According to OFR2, FeLuNSe (No. 123) (remark: not the ground state) has a formation energy of -0.68 eV per atom.
According to SevenNet-0 (machine-learned potential), BaO$_6$Ta$_4$ (No. 123) has a formation energy of -2.47 eV per atom.
According to DFT-PBEsol, AgC$_2$N$_2$Na (No. 166) has a formation energy of 0.09 eV per atom.
According to hybrid DFT (HSE06), LaP$_4$ScY$_2$ (No. 74) (remark: doubtful: it includes the strain energy of another functional's geometry) has a formation energy of -1.71 eV per atom.